Calculated properties

We ran DFT-PBEsol on tetragonal Rb2PI5 (space group I4mm, tetragonal) and found that its conduction-band effective mass is 0.49 m₀.

When tetragonal barium zirconium titanium nitride Ba2ZrTiN4 (space group I-4, tetragonal) is calculated with DFT (r2SCAN) (remark: doubtful), the conduction-band effective mass is 1.47 m₀.

When rhombohedral InGa4As2P3 (space group R3m, rhombohedral) is calculated with DFT-PBEsol, the conduction-band effective mass is 0.07 m₀.

We ran BLYP on cubic calcium aluminum tantalum oxide Ca2AlTaO6 (space group Fm-3m, cubic) and found that its conduction-band effective mass is 0.78 m₀.

When PbSb2O6-type CaSb2O6 (-3% biaxial strain in the (0001) plane) is calculated with mBJ, the conduction-band effective mass is 0.60 m₀.

We ran DFT-PBEsol on tetragonal ordered Mg0.25Zn0.75Se (space group P-4m2, tetragonal) and found that its conduction-band effective mass is 0.11 m₀.

We ran DFT-PBEsol on CaSrBiAsO6 (space group R3) and found that its conduction-band effective mass is 0.51 m₀.

When tetragonal MgAg2SiS4 (space group I-42m, tetragonal) is calculated with vdW-DF-C09, the conduction-band effective mass is 0.22 m₀.

We ran DFT (r2SCAN) on trigonal rubidium scandium zinc bromide RbScZnBr6 (space group P312, trigonal) (remark: doubtful) and found that its conduction-band effective mass is 1.41 m₀.

When monoclinic Sr2Ca2MgCdAs2Sb2 (space group Cm, monoclinic) is calculated with DFT (r2SCAN) (remark: doubtful), the conduction-band effective mass is 0.18 m₀.

When trigonal ScTlGeCl6 (space group P312, trigonal) is calculated with DFT-PBEsol (remark: doubtful), the conduction-band effective mass is 3.21 m₀.

We ran PBEsol+SOC on rhombohedral calcium palladium hydride CaPdH6 (space group R-3m, rhombohedral) and found that its conduction-band effective mass is 0.32 m₀.

When trigonal Mg2In2Se3Te2 (space group P-3m1, trigonal) is calculated with TASK, the conduction-band effective mass is 0.32 m₀.

When orthorhombic AlB2P2As (space group Imm2, orthorhombic) is calculated with rSCAN, the conduction-band effective mass is 0.32 m₀.

When monoclinic barium bismuth niobium oxide Ba2BiNbO6 (space group C2/m, monoclinic) is calculated with AM05 (remark: doubtful), the conduction-band effective mass is 0.51 m₀.

We ran DFT (r2SCAN) on Be2SnGeP4 (space group I-4) and found that its conduction-band effective mass is 0.35 m₀.